{"formula": "amorphous phase of ZnSnO3", "case": "reaction Sn-O + HF → Sn-F + H-O of one molecule with one Sn-O bond, one 2.08-Å bond chosen as typical, the Sn under attack bonded to 6 O, the departing O to 2 Zn and 2 Sn at 100°, 102° and 129° to that bond, in the reacted structure", "xc": "r2SCAN+rVV10", "remark": "a learned potential made the glass; other bonds change too; the molecule falls apart with no barrier; the attacked bond doesn't fully break", "d(Sn–O) between the attacked and leaving atoms [Å]": 2.17, "d(Sn–F) between the attacked atom and the F from the molecule [Å]": 2.51, "interatomic distance between the reacting molecule's F and the migrating H [Å]": 2.00, "distance between the leaving-group oxygen and the transferring hydrogen [Å]": 0.98}